We ran r²SCAN on La₆SnBi in P4/mmm, No. 123 and found that its interband ε2 at 3 eV is 14 and its interband ε2 at 5 eV is 7.6.